Formula  Case  Method  Remark  Ionic dipole moment per unit volume from formal charges [μC cm⁻²]
Al/Mo co-substituted rutile TiO2 (2 Al and 1 Mo per 8 f.u., each replacing one Ti)  minimum-energy arrangement among those tried, cell and ions relaxed to zero stress, Imm2, a ≤ b along the undistorted rutile axes  DFT-LDA  not checked against measurements; functionals give different space groups; the cell is polar, so this may be a frozen ferroelectric's response; undoped rutile TiO2 comes out much too soft; includes local shifts around the defects  7.7
perovskite CaTiO3 with 1 Zn for Ti and 2 Ta for Ti in 8 formula units  lowest arrangement found, stress-free, space group P1, pseudocubic axes a ≤ b ≤ c  GGA-PBEsol  not checked against measurements; the cell is polar, so this may be a frozen ferroelectric's response; includes local shifts around the defects  5.0
Nd/Al co-doped BaTiO3 perovskite (1 Nd replacing Ba and 1 Al replacing Ti per 8 f.u.)  one stress-free SQS supercell, R3m symmetry, apc ≤ bpc ≤ cpc  GGA-PBEsol  not checked against measurements; the cell is polar, so this may be a frozen ferroelectric's response; includes local shifts around the defects  15.7
perovskite-type SrZrO3/BaZrO3 superlattice with (110) interfaces  period of 1 + 1 cation planes, relaxed to zero stress, P42/nmc symmetry, axes apc ≤ bpc  GGA-PBEsol  not checked against measurements; functionals disagree on whether it's polar; its symmetry isn't settled  0.0
perovskite BaTiO3 with 1 Mg for Ti and 2 Nb for Ti in 8 formula units  lowest arrangement found, stress-free, space group Cm, pseudocubic axes a ≤ b ≤ c  r2SCAN+rVV10  not checked against measurements; the cell is polar, so this may be a frozen ferroelectric's response; includes local shifts around the defects  16.9
perovskite SrZrO3 with 2 Ta for Zr and 1 Sr vacancy in 8 formula units  lowest arrangement found, stress-free, space group P1, pseudocubic axes a ≤ b ≤ c  r2SCAN+rVV10  not checked against measurements; the cell is polar, so this may be a frozen ferroelectric's response; includes local shifts around the defects  3.7
perovskite-type BaTiO3/CaTiO3 superlattice with (111) interfaces  3/1 cation-plane stacking, zero stress, P1 symmetry, pseudocubic a ≤ b ≤ c  DFT-LDA  not checked against measurements; the cell is polar, so this may be a frozen ferroelectric's response  26.9
perovskite-type CaTiO3 in which 1 Ca are replaced by La and 1 Ca by K, per 8 formula units  lowest arrangement found, stress-free, space group R3, pseudocubic axes a ≤ b ≤ c  GGA-PBEsol  not checked against measurements; the perovskite cell's tilts and polarity may come from its cation order; the cell is polar, so this may be a frozen ferroelectric's response; includes local shifts around the defects  27.3
Ruddlesden-Popper phase Ba5Ti4O13  stress-free, space group Fmm2, the ideal Ruddlesden-Popper cell's axes a ≤ b  GGA-PBEsol  not checked against measurements; the cell is polar, so this may be a frozen ferroelectric's response  16.6
rock-salt MgO with 4 Be for Mg in 16 formula units  one quasi-random cell, (111) film clamped to the lattice of TiN, space group P1, pseudocubic axes a ≤ b ≤ c  DFT-LDA  not checked against measurements; for one orientation of the dopants; the film keeps a shear from its dopants' order; includes local shifts around the defects  51.7
Nd/Al co-doped BaTiO3 perovskite (2 Nd replacing Ba and 2 Al replacing Ti per 8 f.u.)  Cm (No. 8), single SQS cell at zero stress, a ≤ b ≤ c in the pseudocubic setting  r2SCAN+rVV10  not checked against measurements; the cell is polar, so this may be a frozen ferroelectric's response; includes local shifts around the defects  11.0